Simulation summary

* bare (-111) surface of monoclinic ZrO2, etch step ClF3(g) → ClF2 (on 1 O) + F (on 1 Zr) (ClF3 breaking its Cl-F bond), 1.33 nm² cell: r²SCAN+rVV10 (remark: other bonds change too) scissile F–Cl bond length in the transition structure 1.70 Å